Computed values

1. Ga2InP2Sb in Imm2, #44, P-site Si (Si(P)) (next to 4 Ga), 1 in 10: SevenNet-0 (machine-learned potential) energy of substitution 0.99 eV
2. Ga2Zn3CdAg2S8 in P1, #1, Ga-site Ti (Ti(Ga)) (site 2 of 2), 1 in 4: SevenNet-l3i5 (machine-learned potential) energy of substitution -1.28 eV
3. Cr2B in I4/mcm, F substituting for B, 1 in 8: PBEsol energy of substitution 3.51 eV
4. L12 Rh3Ti, Ti-site Cu (Cu(Ti)), 1 in 8: r²SCAN energy of substitution 3.16 eV
5. WV3 in P4/mmm, #123, W-site Mo (Mo(W)), 1 in 8: r2SCAN+SOC (remark: doubtful: it includes the strain energy of another functional's geometry) energy of substitution -0.12 eV
6. Co21Mn2B6 in Fm-3m, #225, Co-site Ni (Ni(Co)) (3-fold site), 1 in 21: PBEsol energy of substitution -0.08 eV
7. GeSi11 in R3, As substituting for Ge, 1 in 4: SCAN (remark: doubtful: it includes the strain energy of another functional's geometry) energy of substitution 0.44 eV
8. Ti5Se4 in I4/m, #87, Ti-site Cr (Cr(Ti)) (7-fold site), 1 in 15: r²SCAN energy of substitution 1.93 eV
9. Sc4Ir3Ni in I4/mmm, Co substituting for Ir (site 1 of 2), 1 in 12: HSE06 energy of substitution 2.27 eV
10. Al2ZnO4 spinel, Zn-site Pb (Pb(Zn)), 1 in 4: r²SCAN energy of substitution 4.10 eV
11. CdPb2SeTe2 in P-3m1, #164, Te-site As (As(Te)), 1 in 8: HSE06 (remark: doubtful: it includes the strain energy of another functional's geometry) energy of substitution 1.65 eV
12. CoRb5TeO2 in P4/mmm, #123, Rb-site Ca (Ca(Rb)) (10-fold site), 1 in 20: r2SCAN+rVV10 energy of substitution 0.17 eV
13. PbSi3 in P-4m2, #115, Pb-site In (In(Pb)), 1 in 8: LAK (remark: doubtful: it includes the strain energy of another functional's geometry) energy of substitution -0.46 eV
14. CuY8As3Te4 in R-3m, #166, Te-site P (P(Te)) (site 1 of 2), 1 in 8: BEEF-vdW energy of substitution -0.34 eV
15. ZnIr3V2 in P4/mmm, #123, Zn-site Au (Au(Zn)), 1 in 4: HSE06 energy of substitution 1.35 eV
16. GeSe2 in I-42d, #122, Ge-site Sn (Sn(Ge)), 1 in 10: PBEsol energy of substitution -0.10 eV
17. Mo2Cr3Fe in R-3m, V substituting for Mo, 1 in 8: PBEsol energy of substitution -0.05 eV
18. L12 Rh3Ta, Ta-site Mo (Mo(Ta)), 1 in 8: BEEF-vdW (remark: doubtful: it includes the strain energy of another functional's geometry) energy of substitution 1.56 eV
19. GaIrBa2N in P4/mmm, #123, Ba-site Cs (Cs(Ba)), 1 in 12: PBEsol energy of substitution 1.78 eV
20. Cd2Zn6S5Te3 in P3m1, Al substituting for Zn (site 5 of 6), 1 in 18: PBEsol energy of substitution 0.77 eV
21. CaGe2 in P-3m1, #164, Ca-site Sr (Sr(Ca)) (7-fold site), 1 in 12: PET-OMat-S (machine-learned potential) energy of substitution 0.01 eV
22. Sr3BaO4 in Pm-3m, #221, O-site P (P(O)) (next to 6 Sr), 1 in 16: r2SCAN+D4 energy of substitution 5.91 eV
23. CrCu2Se4 in P-42m, #111, Cr-site Ga (Ga(Cr)), 1 in 4: r2SCAN+rVV10 energy of substitution 1.53 eV
24. Ta2Ca2O7 in Fd-3m, #227, O-site P (P(O)) (next to 2 Ta), 1 in 28: r2SCAN+D3(BJ)-ATM energy of substitution 8.46 eV
25. Sn2InSbSe5 in P21, Bi substituting for Sn (2-fold site), 1 in 8: r2SCAN+rVV10 energy of substitution 0.66 eV
26. MgAl2O4 in Cmcm, Au substituting for Mg, 1 in 10: PBEsol energy of substitution 8.02 eV
27. CaRu2P2 in I4/mmm, K substituting for Ca, 1 in 5: HSE06 energy of substitution 2.25 eV
28. ScMnNi4 in F-43m, Li substituting for Ni, 1 in 16: PBEsol energy of substitution 0.88 eV
29. filled skutterudite Ru4LaAs12, As-site Pb (Pb(As)), 1 in 24: MS-PBEl (remark: doubtful: it includes the strain energy of another functional's geometry) energy of substitution 1.83 eV
30. 4Hb-TaS2, Ta-site Mg (Mg(Ta)) (site 1 of 2), 1 in 12: HSE06+D3(BJ) energy of substitution 0.86 eV
31. WMnN2 in P6_3/mmc, #194, W-site Sb (Sb(W)), 1 in 8: r2SCAN-L (remark: doubtful: it includes the strain energy of another functional's geometry) energy of substitution 5.46 eV
32. PdCs2I2Cl4 in I4/mmm, #139, Cs-site Rb (Rb(Cs)), 1 in 8: r²SCAN energy of substitution 0.25 eV